First-principles data

With r2SCAN+rVV10, we obtain for the (110) surface of Ca3MgSe4 [P4/mmm] an ionization potential of 5.1 eV.
Calculations on a (10-1) slab of Ca2FeSbO6 [P21/c] with r2SCAN+U yield an ionization potential of 6.0 eV.
With DFT-r2SCAN, we obtain for a (010) slab of CaMgO2 [Pmmn] an ionization potential of 4.6 eV.
With r2SCAN+U, we obtain for a (10-14) slab of O3-NaCrO2 an ionization potential of 4.0 eV.
With r2SCAN+rVV10, we obtain for a (101) slab of ordered SbTe0.5S2.5 [Pmmn] an ionization potential of 6.0 eV.
With DFT-r2SCAN, we obtain for a (20-3) slab of Gd8Al7MoO24 [P-1] an ionization potential of 4.4 eV.
With r2SCAN+rVV10, we obtain for a (101) slab of BaZnSb2 [P4/nmm] an ionization potential of 4.3 eV.
With DFT-r2SCAN, we obtain for the (010) surface of HgCd2S3 [Cc] an ionization potential of 6.2 eV.
Calculations on a (010) slab of ZnTeO4 [P2/c] with DFT-r2SCAN yield an ionization potential of 7.9 eV.
Calculations on a (0001) slab of Ca4Bi2O9 [P-3c1] with DFT-r2SCAN yield an ionization potential of 4.5 eV.
Calculations on a (0001) slab of SrBi2O6 [P-31m] with DFT-r2SCAN yield an ionization potential of 5.6 eV.
With DFT-r2SCAN, we obtain for a (110) slab of BiGa15N16 [Im-3m] an ionization potential of 4.4 eV.
Calculations on the (0001) surface of Sb2TeSe2 [R-3m] with r2SCAN+rVV10 yield an ionization potential of 5.4 eV.
With r2SCAN+rVV10, we obtain for the (001) surface of CrSBr [Pmmn] an ionization potential of 6.4 eV.
Calculations on a (001) slab of Li2AgF4 [C2/c] with DFT-r2SCAN yield an ionization potential of 7.4 eV.
With DFT-r2SCAN, we obtain for the (102) surface of AgZn2InTe4 [I-42m] an ionization potential of 5.3 eV.